Simulation summary

Within RPBE, the bcc Mo Σ11 (332)[1-10] symmetric tilt grain boundary containing Bi (one solute atom per 0.93 nm²) (remark: only its sign in r2SCAN was checked against measurements) is found to have a free-surface minus interface segregation energy per solute atom (Rice-Wang, negative = embrittling), with the solute at its as-cleaved surface site of -2.12 eV.